Computed values

According to GGA-PBEsol, CdHg₃Te₄ (I-42m) (at p = 2 GPa) has a lowest optical phonon at the zone centre (negative if imaginary) of 13.41 cm⁻¹. According to HSE, KRbLaYTe4 (P2/m) (+0.8% biaxial strain in the (001) plane) has a computed smallest direct gap of 2.196 eV, an energy relative to the unstrained cell of 0.847 meV/atom and a mean in-plane stress, positive in tension of 0.437 GPa. At the rev-vdW-DF2 level, Hf3TeS2H3Br3 (Cm) (remark: doubtful) shows a mean electron effective mass of 0.66 m_e. At the PET-OMAD-S (machine-learned potential) level, B₂InN₂P (I-4m2) shows a formation energy of -0.08 eV/atom. According to WC, KRbTe (F-43m) has a bulk modulus of 14 GPa. According to r²SCAN, Cr₂PSiY (I4mm) (remark: not the ground state) has a density of 5.190 g/cm³, a mean distance to the nearest neighbour of 2.511 Å, a lattice constant a of 3.983 Å, a lattice constant c of 10.16 Å and a mean distance from the Cr site to its 4 nearest neighbours of 2.381 Å. According to LDA, AlBN2 (P-4m2) (-0.75% biaxial strain in the (110) plane) has an energy relative to the unstrained cell of 1.360 meV/atom and a mean in-plane stress, positive in tension of -3.730 GPa. At the SevenNet-0 (machine-learned potential) level, Cd₂Mg₄Se₅Te (P1) shows a shear modulus (Hill average) of 15.35 GPa, a Young's modulus (Hill average) of 41.05 GPa, a highest zone-centre vibration of the computed cell of 266.8 cm⁻¹, an energy of mixing from Mg2CdTe3 and Mg2CdSe3 in the Cc structure of 9.800 meV/atom, a Poisson's ratio (Hill average) of 0.337 and a longitudinal speed of sound in a polycrystal of 3.933 km/s.